formula, system, theory, remark, result
unsupported 12-cation-layer ZrO2 (001) slab cleaved from the tetragonal P42/nmc phase, "indices based on a 3.6 × 3.6 × 5.2 Å unit cell, bare surfaces", r2SCAN+rVV10, not checked against measurements, mean bond distance from surface O to its 2 nearest-neighbor cations 2.03 angstrom; avg. Bader charge of surface O (CN = 2) -1.27 e; mean bond distance from surface O to its 4 nearest-neighbor cations 2.25 angstrom; avg. Bader charge of surface O (CN = 4) -1.34 e
unsupported 5-cation-layer (111) slab cleaved from ferroelectric o-Hf0.5Zr0.5O2 (Pca21), "polar axis c, Hf and Zr in alternate planes, with 1 × (O replaced by N on the positive face and H⁺ added on the negative face) per 45 Å² cell", r2SCAN+rVV10, not checked against measurements, mean d(M–O_2c) at the P⁻ surface 2.00 angstrom; average Bader charge of 2-fold cation-coordinated oxygen at the negatively polarized surface -1.27 e; mean d(M–O_3c) at the P⁻ surface 2.15 angstrom; average Bader charge of 3-fold cation-coordinated oxygen at the negatively polarized surface -1.34 e; mean d(M–O_4c) at the P⁻ surface 2.18 angstrom; average Bader charge of 4-fold cation-coordinated oxygen at the negatively polarized surface -1.33 e
unsupported 4-cation-layer (001) slab cleaved from ferroelectric o-HfO2 (Pca21), "polar axis ∥ c, adsorbate-free, P+ and P− faces refer to the as-cut slab", r2SCAN+rVV10, "not checked against measurements; the film left that phase as it relaxed, and what it became depends on the search", mean d(M–O_2c) at the P⁻ surface 2.02 angstrom; average Bader charge of 2-fold cation-coordinated oxygen at the negatively polarized surface -1.28 e; mean d(M–O_3c) at the P⁻ surface 2.08 angstrom; average Bader charge of 3-fold cation-coordinated oxygen at the negatively polarized surface -1.32 e